DFT results

DFT-r2SCAN run on Zn3Au6Sr (P21/c) finished: strontium electric field gradient (V_zz) = 3.99 ×10²¹ V/m², η_Q(Sr) = 0.34, magnitude of the Sr quadrupole coupling constant = 29.5 MHz, Sr NQR frequency ν_NQR (highest line) = 4.86 MHz
DFT-r2SCAN run on YMgZn3 (Cmcm) finished: C44 = 40.5 GPa, C55 = 36.8 GPa
DFT-r2SCAN run on perovskite-type copper(II) tantalate (Pmmm) finished: shortest Ta–O bond length = 1.91 Å, shortest Cu–O bond length = 1.95 Å
DFT-r2SCAN run on Y3Ru2Ga4 (C2/m) finished: C44 = 49.2 GPa, C55 = 39.4 GPa, C66 = 57.1 GPa, C15 = 7.9 GPa, C25 = -9.4 GPa, C35 = -16.3 GPa
r²SCAN+rVV10 run on CH3EuO7S (P43) finished: slope of E_g versus pressure = 27.5 meV/GPa, calculated ∂E_g/∂(ln V) = -1.69 eV, calculated change in the smallest direct energy gap per unit volumetric strain = -1.72 eV, logarithmic derivative of the magnetic moment with respect to volume = 0.18, incompressibility K = 61.5 GPa
r²SCAN+U run on MgCo4P8O28 (P1) finished: shortest P–O bond length = 1.49 Å, shortest Co–O bond length = 1.86 Å, shortest Mg–O bond length = 1.99 Å
DFT-r2SCAN run on Pd6Ni2Mn (C2/m) finished: manganese electric field gradient (V_zz) = -2.06 ×10²¹ V/m², η_Q(Mn) = 0.10, magnitude of the Mn quadrupole coupling constant = 16.4 MHz, Mn NQR frequency ν_NQR (highest line) = 4.91 MHz, nickel electric field gradient (V_zz) = 2.56 ×10²¹ V/m², η_Q(Ni) = 0.15
r²SCAN+U run on Mn2(CO3)3 (manganese(III) carbonate) (P1) finished: electron effective mass m_n* (density of states) = 2.6 m0, electron effective density of states (Nc) at 300 K = 1e+20 per cm³, E(next same-spin CB) − E(lowest CB) = 0.21 eV, opposite-spin CB edge relative to the overall CB minimum = 0.35 eV, effective mass of a hole (m*_h) = 5.5 m0, hole density-of-states effective mass = 4.5 m0
r²SCAN+rVV10 run on Ba4PI2Br (P2/m) finished: D(E_F) with spin-orbit interaction = 0.42 per eV per atom
DFT-r2SCAN run on RuTi3Te6 (R-3) finished: size of the spin moment per ruthenium atom with spin-orbit interaction included = 0.19 Bohr magnetons, total spin moment (SOC included) = 1.95 μB per formula unit
DFT-r2SCAN run on Rb2EuC2O6 (R-3m) finished: electron effective mass in the ab plane = 0.59 m0, electron effective mass along c = 1.2 m0
r²SCAN + spin-orbit coupling run on C18H36I20N4 (P-1) finished: spin splitting ΔE_VB = 0.00 meV, linear spin-splitting coefficient for holes = 0.00 eV Å, conduction-band spin splitting Δ_c = 0.00 meV, k-linear conduction-band spin-splitting coefficient = 0.00 eV Å
r²SCAN+U run on Co2AsO4Cl (P21/m) finished: O 2p orbital occupancy per atom = 5.1, oxygen 2p band centre (filled states only, valence band top at zero) = -3.11 eV, Cl 3p orbital occupancy per atom = 5.6, chlorine 3p band centre (filled states only, valence band top at zero) = -2.76 eV
DFT-r2SCAN run on Ga12RhSc3 (P4/mmm) finished: reflectance at 450 nm = 64 %, reflectance at 550 nm = 67 %, reflectance at 633 nm = 65 %, reflectance at 650 nm = 65 %
DFT-r2SCAN run on GaTl2F5 (Cmcm) finished: effective mass of holes in the c direction = 0.88 m0, m_h* (∥ b) = 2.0 m0, hole effective mass along a = 2.7 m0
DFT-r2SCAN run on Pd5HfGe (P4/mmm) finished: hafnium electric field gradient (V_zz) = -0.98 ×10²¹ V/m², η_Q(Hf) = 0.00, magnitude of the Hf quadrupole coupling constant = 79.6 MHz, Hf NQR frequency ν_NQR (highest line) = 17.1 MHz, germanium electric field gradient (V_zz) = 1.29 ×10²¹ V/m², η_Q(Ge) = 0.00
r²SCAN+U+rVV10 run on MnKBr3 (Pnma) finished: mean net atomic charge of K from Bader analysis = 0.85 e, mean net atomic charge of Mn from Bader analysis = 1.36 e, mean net atomic charge of Br from Bader analysis = -0.74 e
DFT-r2SCAN run on AlNbZrC (P63mc) finished: wavelength at the reflectance minimum = 520 nm, reflectance at the dip = 44 %
r²SCAN+rVV10 run on Ca2MgSb2 (P21/c) finished: energy separation between the two highest valence bands = 0.13 eV
DFT-r2SCAN run on Nb4AgGaC2 (P-6m2) finished: 4d-projected local density of states at the Fermi level per eV per niobium atom = 0.71, 4d-projected local density of states at the Fermi level per eV per silver atom = 0.14, 4s-projected local density of states at the Fermi level per eV per gallium atom = 0.006, 4p-projected local density of states at the Fermi level per eV per gallium atom = 0.099, 2p-projected local density of states at the Fermi level per eV per carbon atom = 0.066
r²SCAN+rVV10 run on In2AgPo3I (Cm) finished: Ag 4d orbital occupancy per atom = 9.9, silver 4d band centre (filled states only, valence band top at zero) = -3.96 eV, In 5s orbital occupancy per atom = 1.2, indium 5s band centre (filled states only, valence band top at zero) = -5.86 eV, In 5p orbital occupancy per atom = 1.7, Po 6p orbital occupancy per atom = 4.3
DFT-r2SCAN run on Y2RhAl8 (P4/mmm) finished: plasma frequency = 4.69 eV, √⟨v_F²⟩ = 7.34 ×10⁵ m/s, figure of merit ρ_0λ = 17.7 ×10⁻¹⁶ Ω m², lowest Drude plasma frequency = 3.25 eV, plasma frequency along the direction where it is highest = 5.26 eV, ρ_0λ along the best axis = 14.4 ×10⁻¹⁶ Ω m²
r²SCAN+rVV10 run on PuScTl2Se4 (P2/m) finished: mean net atomic charge of Tl from Bader analysis = 0.56 e, mean net atomic charge of Sc from Bader analysis = 1.80 e, mean net atomic charge of Pu from Bader analysis = 1.69 e, mean net atomic charge of Se from Bader analysis = -1.16 e
DFT-r2SCAN run on HfFeAl2 (P21/m) finished: magnetization M = 0.0 μB/atom
r²SCAN+rVV10 run on LaSmNI2Br (C2/m) (remark: 4f levels left out) finished: calculated band gap = 1.9 eV
DFT-r2SCAN run on Li4CdGe2S7 (Cc) finished: Cd 4d orbital occupancy per atom = 10, cadmium 4d band centre (filled states only, valence band top at zero) = -7.30 eV, Ge 4s orbital occupancy per atom = 1.2, germanium 4s band centre (filled states only, valence band top at zero) = -9.52 eV, Ge 4p orbital occupancy per atom = 2.2, S 3p orbital occupancy per atom = 4.9
DFT-r2SCAN run on Pt4Pd2Mg (C2/m) finished: V/N = 15 Å³/atom
DFT-HSE06 run on MoW2Te2S4 (P3m1) finished: calculated min. direct gap = 0.65 eV, calculated E_g^SOC = 0.14 eV, calculated minimum direct band gap with spin-orbit coupling = 0.47 eV
DFT-r2SCAN run on Au4Cu (I4/mmm) finished: interband contribution to ε_2 at 0.5 eV = 18, interband contribution to ε_2 at 0.75 eV = 7.7, interband contribution to ε_2 at 1 eV = 2.9, interband contribution to ε_2 at 1.25 eV = 1.5, interband contribution to ε_2 at 1.5 eV = 0.89, interband contribution to ε_2 at 2 eV = 4.4
r²SCAN+U shifted to the HSE06 gap run on CaVSi4O11 (Pna21) finished: E_onset (direct absorption, α = 1/μm) = 6.78 eV, calculated blueshift of the absorption onset from the bandgap = 1.96 eV, E_onset (direct absorption, α = 10/μm) = 6.82 eV, linear absorption coefficient (direct transitions, 589 nm) = 0.00 per μm, theoretical maximum power conversion efficiency of a 0.5 μm thick solar cell from direct absorption = 0.0 %
DFT-r2SCAN run on ZrPuAs2 (R-3m) finished: D(E_F) with spin-orbit interaction = 0.16 per eV per atom
r²SCAN+U run on Rb2GaWF6 (Fm-3m) finished: size of the spin moment per tungsten atom with spin-orbit interaction included = 1.48 Bohr magnetons